Simulation summary

Crystal  Symmetry  Method  Remark  Conduction-band effective mass [m₀]
SnCdCs₂Cl₆  Fm3̄m  r2SCAN meta-GGA  -  0.32
Al₃BN₂P₂  P4̄m2  r2SCAN meta-GGA  doubtful  0.37
LaInF6  Fm-3m  r²SCAN+D4  -  0.78
Zn₂CdMg₂Se₅  I4̄m2  DFT-LDA  -  0.11
Ti₂Ge₃C₅  R3m  r2SCAN meta-GGA  doubtful  1.26
SnBa₂O₄  Fddd  r²SCAN+rVV10  -  0.42
BaGaAlS4  P4/nbm  DFT (PBEsol)  -  0.38
PdK₂O₃  C2/m  r²SCAN+D3(BJ)-ATM  -  2.36
ScBa₂O₃F  P4/nmm  DFT (PBEsol)  -  0.65
Lu₂SSe₂  Immm  mTASK  -  0.42
BaLiAs  P4/nmm  r2SCAN meta-GGA  doubtful  0.20
NaK2F3  I4/mmm  r2SCAN meta-GGA  -  0.56
Al₃GaBAs₅  R3m  HLE17  -  0.08
GdSH  P63/mmc  MVS  -  0.49
Tl2MgGeS4  I-42m  r2SCAN meta-GGA  -  0.34
Cd₂SrC₃N₆  C2/m  TASK  -  0.86
AgCaScF6  P3  MVS  -  0.71
ZrHf₂S₂Se₄  P3m1  rVV10  -  0.61
Bi₂CdSr₂  Cmc2₁  TASK  -  0.10
Ca₂H₂O₂ClBr  P3m1  DFT (PBEsol)  -  0.38
CuMgP  P4/nmm  OFR2  doubtful: the gap is so narrow that the bands may be inverted  0.48
ZnPb₃STe₃  R3m  mTASK  -  0.16
CuNiGe3O8  Cm  r²SCAN+rVV10  doubtful  5.03
MgAl2Te4  I-4  HSE06 hybrid DFT  doubtful  0.27
Al₃P₂N  P4̄m2  r²SCAN+D4  -  0.35
Li₃PSe₄  P4̄3m  MVS  -  0.75
Sc₂RbF₇  Cmmm  MS0  -  2.51
ZnIn2GeO6  R-3  DFT (PBEsol)  -  0.18
Zn₃HgSTe₃  P3m1  HSE06 hybrid DFT  -  0.11
AlGaIn₃P₅  Cm  rev-vdW-DF2  -  0.08
Ba₄AsSe₂Br  P2/m  DFT-LDA  -  0.34
CaSr₃K₂Rb₂Sb₄  Fmm2  DFT-LDA  -  0.20